First-principles data

1. α-Al2O3 [R-3c], Hf on Al's site next to a vacancy of Al, in the lowest form on its migration path: DFT-PBEsol (remark: not checked against measurements) lowest principal value of the elastic dipole tensor for q = -2, EF = E_VBM (positive = expansive) 15.5 eV, intermediate principal component of the defect elastic dipole in charge state -2, Fermi energy at the valence-band maximum, positive for a defect that expands the host 18.2 eV, largest elastic dipole eigenvalue at charge -2, Fermi energy at the valence-band maximum (positive if the lattice expands) 28.0 eV
2. c-silicon, F_i-Zn_Si complex, charge 0, spin 1/2, about Cs symmetry, nucleus: Si with 4 Si at 2.36 Å, 3.7 Å from the atom with the most spin, mean of 2 alike: DFT-HSE06 atomic spin population (Voronoi partitioning) 0.027 electrons, site-projected net spin of s character (PAW sphere) 0.002 electrons, p-orbital spin population in the atom's PAW sphere 0.011 electrons, integrated d spin density inside the atomic PAW sphere 0.001 electrons
3. ordered Hf0.5Zr0.5O2 [Cmmm], La_Hf defect: DFT-HSE06 (remark: a lower state may be missing; a charge may not be stable; not checked against measurements) 300 K emission peak width (FWHM) for capture of a CBM electron by the 0 charge state 0.72 eV
4. gas-phase silylation reaction RuCl4 + SiH4 → Ru(SiH3)Cl3 + HCl: PW6B95-D3(BJ) on a saddle from the learned potential OrbMol-v2 (remark: not checked against measurements; DFT didn't confirm this saddle; a ground state's spin is unsure) saddle-point electronic energy on the singlet PES relative to the reactant asymptote 83.2 kJ mol⁻¹, transition-state electronic energy relative to the separated reactants (triplet path) 12.2 kJ/mol
5. HfO2 [Pca21], vacancy of Hf next to a vacancy of O, charge -1, spin 1/2, on the O site with 3 Hf at a mean 2.10 Å, about C1 symmetry, nucleus: O with 3 Hf at 2.09 to 2.10 Å, 2.71 Å from the atom with the most spin: DFT-HSE06 (remark: this charge is never the stable one; the electron may be partly the host's own) smallest-magnitude principal value of the ¹⁷O hyperfine tensor -1.59 MHz, ¹⁷O A-tensor eigenvalue of intermediate magnitude -1.85 MHz, largest-magnitude principal value of the ¹⁷O hyperfine tensor -12.5 MHz, A_iso^core(¹⁷O) 2.81 MHz
6. Ru (0001), bare, reaction [C4H9S]* + Ru(cymene)(chd) → [C4H9S]Ru(cymene)* + chd (Ru(cymene)(chd) = (1,3-cyclohexadiene)(p-cymene)ruthenium) at a full inhibitor layer of butanethiol (bound by BuSH → C4H9S* + ½ H2; 5.7 per nm²), less one molecule per cell,, 1.57 nm² cell: optB88-vdW//r2SCAN+rVV10 (remark: not checked against measurements; from a constrained structure, not a true saddle; its electronic state is in doubt) ETS relative to the separated reactants 3.96 eV, activation energy from the adsorbed state 5.04 eV
7. amorphous oxide with a metal composition of In:Ga:Zn = 1:2:1, O atom (bonded to 4 In; 2.58 Å from the defect) at an O vacancy (charge +2; the missing O was bonded to 2 In and 1 Ga; nearest metals Ga at 2.0 Å, In at 2.0 Å, In at 2.9 Å, In at 3.4 Å and Ga at 3.5 Å): DFT-r2SCAN (remark: such values missed their lab check; a learned potential made the glass; includes a lasting rearrangement of the glass; the sign means little, as η is near 1) C_Q (e²qQ/h) of ¹⁷O -3.46 MHz, quadrupole asymmetry parameter η 0.90
8. the gas-phase dissociative ionization e⁻ + SiHCl2Br → SiHCl2 + Br⁺ + 2 e⁻: ωB97M-V//ωB97X-D3(BJ) (remark: not checked against measurements) thermodynamic threshold energy at 0 K 15.67 eV
9. α-quartz silica, N_O-Al_Si complex, charge +1, spin 1/2, about C1 symmetry, nucleus: Si with 4 O at 1.59 to 1.65 Å, 4.19 Å from the atom with the most spin: DD-PBE0 on HSE06 geometries (remark: the isotropic part lacks core polarization) ²⁹Si a_iso -4.03 MHz, ²⁹Si anisotropic hyperfine parameter b (with A∥ = a + 2b) -0.56 MHz
10. a-InGaZnO4 model prepared by cooling at 270 K/ps, O atom (bonded to 2 In and 2 Ga at 1.89 to 2.45 Å), defect-free, quenched sample 4: LAK on r2SCAN geometries (remark: such values missed their lab check; a learned potential made the glass) C_Q (e²qQ/h) of ¹⁷O 4.97 MHz
11. tetragonal (P42/nmc) ZrO2 with S on 6.25% of the anion sites, stress-free, Zr32O60S4 cell: DFT-r2SCAN (remark: not checked against measurements; the tetragonal cell is distorted, and is tetragonal only on average) short lattice constant of the pseudocubic cell 5.179 Å, middle pseudocubic lattice parameter 5.197 Å, longest cell edge in the pseudocubic setting 5.347 Å
12. the reactant complex of the gas-phase protolysis MoF5 + HCl → MoClF4 + HF, doublet: PBE0-D3(BJ)//ωB97X-D3(BJ) (remark: not checked against measurements) enthalpy change from the free reactants at 298 K -22.4 kJ mol⁻¹
13. electron-induced dipolar dissociation of gaseous XeF3 into F⁻ and XeF2⁺: B2GP-PLYP-D3(BJ)//ωB97X-D3(BJ) (remark: not checked against measurements) thermodynamic threshold energy at 0 K 9.11 eV
14. dissociation of gaseous SiH3(NSi2H6) into SiH3 and NSi2H6: CCSD(T)//ωB97X-D3(BJ) (remark: not checked against measurements) BDE(0 K) 4.70 eV
15. TiSi2 (titanium disilicide) [Fddd], bound P–vacancy pair, with the vacancy on the Si site,, P next to 5 Ti and 9 Si, including the vacancy's formation, P taken from PH3 with release of H2, removed Si referred to the pure element: RPBE on rescaled r2SCAN geometries (remark: not checked against measurements) dissolution energy neglecting zero-point vibrations -0.23 eV, dissolution energy with r2SCAN zero-point correction -0.41 eV
16. gas-phase dissociative ionization e⁻ + HNiPr2 → NHiPr⁺ (rearranged) + iPr + 2 e⁻, parent molecule: diisopropylamine: PBE0-D3(BJ)//ωB97X-D3(BJ) thermodynamic threshold energy at 0 K 8.07 eV
17. Er-doped polar orthorhombic ZrO2 (Pca2₁) with Er on 6.25% of cation sites and charge-compensating vacancies on 1.56% of O sites, (111) film at -2% biaxial strain, one quasi-random Zr30Er2O63 cell, single domain, axis 1 the long one and 3 along the polarization as counted from fluorite: DFT-r2SCAN (remark: not checked against measurements) C44 81 GPa, C55 79 GPa, C66 114 GPa
18. a Ga dangling bond (backed by three N) near the interface of HfO2 on GaN(0001), 0.7 Å into the GaN from interface 1, the Ga face, (0001), of GaN against HfO2: DFT-HSE06 (remark: one site in one model; this method failed its lab check on Si and SiC) Fermi level position above the GaN VBM where the stable charge state changes between +1 and 0 2.88 eV, energy from the +1/0 defect transition level up to the GaN CBM 0.33 eV, trap energy ET − EV for the +1/0 transition, with respect to the a-HfO2 valence band 3.93 eV, trap level (+1/0) below EC of a-HfO2 1.62 eV
19. gaseous Si(OH)3(OEt), name: ethoxytrihydroxysilane: binary-encounter-Bethe (BEB) theory on Hartree-Fock orbitals with an ωB97M-V threshold (remark: not checked against measurements) total ionisation cross section σ_ion for 100 eV electrons 13.9 Å², total ionisation cross section σ_ion for 200 eV electrons 11.7 Å², total ionisation cross section σ_ion for 500 eV electrons 7.21 Å², total ionisation cross section σ_ion for 1000 eV electrons 4.45 Å²
20. amorphous oxide with a metal composition of In:Ga:Zn = 4:2:3, O atom (bonded to 1 In and 2 Ga; 3.75 Å from the defect) at an O vacancy holding one H (charge +1; as H on metal; the missing O was bonded to 3 In; nearest metals In at 2.0 Å, In at 2.2 Å, In at 2.2 Å, Ga at 3.0 Å and Zn at 3.1 Å): DFT-r2SCAN (remark: not checked against measurements; a learned potential made the glass; without the cell's charged background, about 0.2 eV higher per unit of positive charge; with the core hole its sign may differ) initial-state chemical shift of the O 1s binding energy from its mean in the defect-free film 0.36 eV, initial-state oxygen 1s core-electron binding energy minus that of the same atom without the defect 0.15 eV
21. RuAl (ruthenium aluminide) [Pm-3m], free-standing [110] NW (diameter 0.8 nm), 16 atoms per repeat, as Al8Ru8, 300 K, current along the wire, by projection on atomic spheres: DFT-r2SCAN (remark: magnetic here, unlike the bulk, perhaps spuriously) ballistic conductance fraction at undercoordinated sites 99.0 %
22. Rh(CH2CHCH2)3* dissociation into Rh(CH2CHCH2)2* and CH2CHCH2* on Rh(111) with 5.7 preadsorbed NH per nm², 1.57 nm² cell: optB88-vdW//rev-vdW-DF2 (remark: the same calculation in rev-vdW-DF2 missed its lab check on clean surfaces' barriers; any barrier to entering the layer is left out; no saddle, and the path may rise further) apparent barrier along the proposed path, referenced to the gas-phase reactant -0.01 eV
23. dissociation of adsorbed N(CH3)2 into CH3NCH2* and H* on Al-terminated Al3Ta(110): optB88-vdW//rev-vdW-DF2 (remark: not checked against measurements) ΔE_rxn (species adsorbed separately) 0.98 eV
24. dissociative electron attachment to gas-phase CuHF yielding F⁻ and CuH: PBE0-D3(BJ)//ωB97X-D3(BJ) (remark: not checked against measurements) thermodynamic threshold energy at 0 K 0.10 eV
25. interstitial H near the interface of pseudomorphic Si on Si0.75Ge0.25(001), 1.3 Å into the Si from interface 1, bonded to 2 Si at charge +1, bonded to 1 Si at charge -1: DFT-HSE06 (remark: one site in one model; a metastable level; this method missed its lab check; includes rebonding) ε_vert(-1→0) − E_VBM(Si0.75Ge0.25) 0.11 eV, energy gained by relaxing the defect in charge state 0 from the geometry of charge state -1 0.35 eV, configuration coordinate displacement ΔQ for the 0/-1 transition 5.3 amu^½ Å
26. (01-12) surface of α-AlF3 at its pentacoordinate site, reaction Al(acac)* + 2 F* → Al vacancy + AlF2(acac)(g) at a top Al atom (originally bonded to 5 F), 1.92 nm² cell: r2SCAN+rVV10 (remark: not checked against measurements) etch product desorption energy 5.73 eV
27. gaseous GeCl2(NMe2)2, name: dichlorobis(dimethylamino)germane: ωB97X-D3(BJ) zero-point vibrational energy 4.606 eV
28. an extra Ru atom in amorphous W50Si20N30, relaxed from the largest voids, mean over sites: RPBE on r2SCAN geometries (remark: not checked against measurements; a learned potential made the glass) heat of solution relative to bulk Ru 0.32 eV
29. WSi2(112) surface reaction WCl5* → WCl4* + Cl* (tetragonal structure, Si-terminated slab, 14.5 at./nm² of preadsorbed Si), 1.24 nm² cell: harmonic transition-state theory on optB88-vdW//rev-vdW-DF2 (remark: the same calculation in rev-vdW-DF2 missed its lab check on clean surfaces' barriers; the surface itself rearranges; an adsorbed state may be short-lived; the search may have missed a lower arrangement of the layer) log10(k_rev/s⁻¹) at 300 °C, per site at unit coverages 1.7
30. the gas-phase silylation Ta(CH3)3Cl2 + SiH4 → Ta(SiH3)(CH3)3Cl + HCl: PW6B95-D3(BJ)//ωB97X-D3(BJ) (remark: not checked against measurements) enthalpy of the singlet transition state relative to the separated reactants at 298 K 181.1 kJ mol⁻¹
31. carbon-bridged OSG (SiCOH) with bridging CH2:O = 1:3 (model Si32C16O48H32), reaction Si-C + H2 → Si-H + H-C of one molecule with one Si-C bond, at one 1.88 Å bond picked for a low transition state, with the attacked Si bonded to 1 O and 3 C, and the leaving C to 2 H and 2 Si at angles of 107°, 108° and 117° to the bond: PBE0-D3(BJ) on r2SCAN+rVV10 geometries (remark: not checked against measurements; the glass is a bond-switching model) energy of the molecular precursor state relative to the gas-phase molecule plus the empty glass -0.01 eV
32. rutile TiO2 with 1 Ti replaced by Sn in a supercell of 8 formula units, (110) film at -2% biaxial strain, space group C2/m: r2SCAN+rVV10 (remark: not checked against measurements) O-projected weight of the valence band edge 0.98, Ti contribution to the conduction band minimum 0.92, O contribution to the conduction band minimum 0.07